DFT results

MgAg2Zn(110) (Fm-3m), thickness t = 4.5 Å
functional: HSE06 hybrid DFT
remark: doubtful
DOS near E_F (about ±0.2 eV): 0.423 states/eV per atom

Pt3In2Sb(010) (Cmcm), thickness t = 10.6 Å
functional: DFT (PBEsol)
work function Φ: 4.4 eV

YAgAl4Ge2 (R-3m)
functional: EV93
DOS near E_F (about ±0.4 eV): 0.235 states/eV per atom

GeSi13C2 (Cm), neutral O_i, calculated in a cell of 32 atoms
functional: HSE06 hybrid DFT
DOS near E_F (about ±0.4 eV): 0.039 states/eV per atom

In2SnS (I-42d)
functional: BLYP
calculated energy separation between the highest filled and lowest empty states: 0.000 eV

T′-La2CuO4 (I4/mmm), Gd substituting for La, 1 in 10
functional: HSE06 hybrid DFT
DOS near E_F (about ±0.4 eV): 0.000 states/eV per atom
net spin magnetisation per cell: 4 μ_B
largest atomic spin magnetic moment: 6.928 μ_B

Rh4PtGa5 (P4/mmm), (101) surface, 8.6 Å film
functional: HSE06 hybrid DFT
DOS near E_F (about ±0.2 eV): 0.269 states/eV per atom

Ag2B2S3Se (C2), Te_S (site 2 of 2), 1/12 substitution
functional: HSE06 hybrid DFT
remark: doubtful: it includes the strain energy of another functional's geometry
substitution energy E_sub: 1.2 eV

Pd5AuCu4 (Amm2)
functional: r2SCAN meta-GGA
avg. distance from Pd to its 12 NNs: 2.716 angstrom

Fe2Co2Ni(100) (I4mm), thickness t = 6.1 Å
functional: HSEsol
remark: doubtful: it includes the strain energy of another functional's geometry
surface energy: 2.4 J m-2

Li3MgAl4 (P-4m2), neutral Mg-on-Al antisite (next to 4 Al and 8 Li), 32-atom cell
functional: DFT-LDA
remark: doubtful
DOS near E_F (about ±0.4 eV): 0.315 states/eV per atom

Fe4Ge(110) (I4/m), thickness t = 8.7 Å
functional: HSE06 hybrid DFT
remark: doubtful: it includes the strain energy of another functional's geometry
surface energy: 2.4 J m-2

AlNbO4(001) (P2/c), thickness t = 12.2 Å
functional: r2SCAN meta-GGA
ionization potential (IP): 7.0 eV

Ti3CoZn2(110) (P4/mmm), thickness t = 8.5 Å
functional: DFT (PBEsol)
work function Φ: 4.3 eV

RuNiSi, (001)-oriented slab, thickness ≈ 10 Å, indices referred to the ordered cell, Ir substituted for the outermost Ni
functional: HISS
DOS near E_F (about ±0.2 eV): 0.429 states/eV per atom

MgCoAs(110) (Pnma), thickness t = 5.0 Å
functional: r2SCAN meta-GGA
DOS near E_F (about ±0.2 eV): 0.244 states/eV per atom
electron spin polarization in an energy window around E_F: -53.00 %
largest atomic spin magnetic moment: 1.623 μ_B

Ti2GaC (R3m)
functional: r2SCAN+D3(BJ)
DOS near E_F (about ±0.4 eV): 0.369 states/eV per atom

Ru2Ir3Co2(100) (C2/m), thickness t = 4.3 Å
functional: PBEsol+DMFT
largest screened d-shell local moment in the paramagnetic phase: 1.255 μ_B
highest instantaneous on-site magnetic moment of the d electrons: 1.799 μ_B
mass enhancement factor: 2.292

BaCu2Sb2Se6 (P-1)
functional: PET-OMat-S (machine-learned potential)
B_0: 14 GPa

Fe2Co3Ni2 (R3m)
functional: PET-OMat-S (machine-learned potential)
minimum optical phonon frequency ω_min at the Γ point (imaginary modes negative): 50.85 cm-1

SrAg6F8 (R-3), S_F (7-fold site), 1/16 substitution
functional: HSE06 hybrid DFT
remark: doubtful: the run may have ended in a false, metastable or unconverged electronic or spin state
calculated widest DOS gap near the Fermi level E_F: 1.566 eV
calculated energy separation between the highest filled and lowest empty states: 0.000 eV
largest atomic spin magnetic moment: 0.236 μ_B

LaAgCu (C2/m)
functional: DFT (PBEsol)
B_0: 74 GPa

Sc4FeBi (C2/c), (001) surface, 10.3 Å film
functional: mBEEF
remark: doubtful: it includes the strain energy of another functional's geometry
surface energy: 1.3 J m-2

PdZn5(10-10) (P-62m), thickness t = 8.2 Å
functional: HSE06 hybrid DFT
DOS near E_F (about ±0.2 eV): 0.199 states/eV per atom